DFT results

When Rb4IrO4 (C2/m) is calculated with PBEsol, the polycrystalline shear modulus in the Voigt-Reuss-Hill approximation is 14.79 GPa, the Hill Young's modulus E_H is 37.94 GPa, the maximum local spin moment is 1.273 μ_B, the Hill-averaged Poisson ratio is 0.282, the polycrystalline P-wave velocity is 3.054 km s⁻¹ and the transverse wave speed c_T in a polycrystalline solid is 1.681 km s⁻¹.
When trigonal Pt2 Sr1 Y1 Zn2 (P-3m1, No. 164) is calculated with PBEsol, the polycrystalline shear modulus in the Voigt-Reuss-Hill approximation is 22.54 GPa, the Hill Young's modulus E_H is 61.48 GPa, the elastic tensor component C11 is 127.5 GPa, the elastic tensor component C12 is 88.77 GPa, the elastic tensor component C13 is 54.55 GPa and the elastic tensor component C33 is 75.96 GPa.
When tetragonal Al2 Mg1 Se4 (I-42m, No. 121) is calculated with PET-OMat-S (machine-learned potential), the polycrystalline shear modulus in the Voigt-Reuss-Hill approximation is 19.19 GPa, the Hill Young's modulus E_H is 48.87 GPa, the elastic tensor component C11 is 56.55 GPa, the elastic tensor component C12 is 40.08 GPa, the elastic tensor component C13 is 21.90 GPa and the elastic tensor component C33 is 48.98 GPa.
When monoclinic Si5 Sn1 (C2/m, No. 12) is calculated with PBEsol, the polycrystalline shear modulus in the Voigt-Reuss-Hill approximation is 51.12 GPa, the Hill Young's modulus E_H is 126.8 GPa, the Hill-averaged Poisson ratio is 0.240, the H_V (empirical estimate) is 7.719 GPa and the polycrystalline P-wave velocity is 6.791 km s⁻¹.
When L21 ZrCu2In (P = 4 GPa) is calculated with PET-OMAD-S (machine-learned potential), the polycrystalline shear modulus in the Voigt-Reuss-Hill approximation is 52.76 GPa, the Hill Young's modulus E_H is 140.4 GPa, the elastic tensor component C11 is 180.2 GPa, the elastic tensor component C12 is 117.4 GPa, the elastic tensor component C44 is 74.71 GPa and the Hill-averaged Poisson ratio is 0.331.
When tetragonal Cu1 Ta3 (P4/mmm, No. 123) is calculated with PET-OMat-S (machine-learned potential), the polycrystalline shear modulus in the Voigt-Reuss-Hill approximation is 57.10 GPa, the Hill Young's modulus E_H is 155.0 GPa, the elastic tensor component C11 is 247.7 GPa, the elastic tensor component C12 is 201.1 GPa, the elastic tensor component C13 is 123.4 GPa and the elastic tensor component C33 is 252.9 GPa.
We ran PET-OMat-S (machine-learned potential) on orthorhombic Be1 Cd4 S1 Se4 (Imm2, No. 44) and found that its polycrystalline shear modulus in the Voigt-Reuss-Hill approximation is 18.69 GPa, its Hill Young's modulus E_H is 49.93 GPa, its Hill-averaged Poisson ratio is 0.335, its polycrystalline P-wave velocity is 3.845 km s⁻¹, its transverse wave speed c_T in a polycrystalline solid is 1.914 km s⁻¹ and its Debye temperature (elastic) is 215.1 K.
We ran MACE-MPA-0 (machine-learned potential) on orthorhombic As2 B2 In3 P3 (Imm2, No. 44) and found that its polycrystalline shear modulus in the Voigt-Reuss-Hill approximation is 25.13 GPa, its Hill Young's modulus E_H is 67.54 GPa, its Hill-averaged Poisson ratio is 0.344, its H_V (empirical estimate) is 3.795 GPa, its polycrystalline P-wave velocity is 4.676 km s⁻¹ and its transverse wave speed c_T in a polycrystalline solid is 2.282 km s⁻¹.